DFT results

## P at the Σ9 (221)[1-10] symmetric tilt grain boundary in bcc Mo, one solute atom per 0.89 nm²
DFT-PBEsol results
remark: the same calculation in r2SCAN missed its lab check
E_seg at the most favorable segregation site, relative to a substitutional site in bulk Mo (negative if bound): -2.01 eV